Calculations on the point defect Pd$_{Ti}$ in TiSi$_2$ [Fddd, No. 70] (a < b < c axis setting) with DFT-r2SCAN (remark: not checked against measurements) yield a formation energy relative to that of Pd's most stable site (extreme Ti-rich limit, where a native defect costs no energy) of 1.29 eV, a formation energy relative to that of Pd's most stable site (extreme Si-rich limit, where a native defect costs no energy) of 0.00 eV and a formation energy relative to that of Pd's most stable site (chemical potentials midway between their two extremes) of 0.00 eV.
Calculations on the point defect Pd$_{i}$ in CoSi$_2$ [Fm$\bar{3}$m, No. 225] with DFT-PBEsol (remark: not checked against measurements) yield a formation energy relative to that of Pd's most stable site (extreme Co-rich limit, where a native defect costs no energy) of 0.51 eV, a formation energy relative to that of Pd's most stable site (extreme Si-rich limit, where a native defect costs no energy) of 1.36 eV and a formation energy relative to that of Pd's most stable site (chemical potentials midway between their two extremes) of 0.93 eV.
With RPBE, we obtain for the point defect Pd$_{Si}$ in CoSi [P2$_1$3, No. 198] (remark: not checked against measurements; it's magnetic in only some functionals) a formation energy relative to that of Pd's most stable site (extreme Co-rich limit, where a native defect costs no energy) of 0.00 eV, a formation energy relative to that of Pd's most stable site (extreme Si-rich limit, where a native defect costs no energy) of 2.98 eV and a formation energy relative to that of Pd's most stable site (chemical potentials midway between their two extremes) of 1.25 eV.